DFT results

formula; space group; method; result
η-carbide W3Co3C; -; r2SCAN; "magnetisation μ0M 0.69 T; spin polarisation at the Fermi level -15 %"
KNa3(SeO3)2; P-3, No. 147; r2SCAN; E_f -1.56 eV/atom